Calculated properties

Calculations on Mg on Al's site next to a vacancy of Al in wurtzite AlN (space group P63mc) (charge -1, spin 3/2, about Cs symmetry, nucleus: Al with 4 N at 1.83 to 1.90 Å, 3.88 Å from the atom with the most spin, mean of 2 alike) with HSE06 (remark: the isotropic part lacks core polarization) yield an a_iso(²⁷Al) of -7.48 MHz and an axial part b of the aluminum-27 hyperfine interaction (A∥ = A_iso + 2b) of 0.41 MHz.